Computed values

CH₂OH/ZrSi₂(021) (c < a < b setting, Si-terminated) / RPBE//rev-vdW-DF2 (remark: the same calculation in rev-vdW-DF2 missed its lab check) / formation energy relative to CH₄(g), H₂O(g) and H₂(g) 1.07 eV
HCO adsorbed on Ru(0001) precovered with 2.5 acac per nm², 1.59 nm² cell, acac: acetylacetonate / optB88-vdW//rev-vdW-DF2 (remark: the same calculation in rev-vdW-DF2 missed its lab check on clean surfaces; an adsorbed state may be short-lived) / formation energy relative to CH₄(g), H₂O(g) and H₂(g) 1.02 eV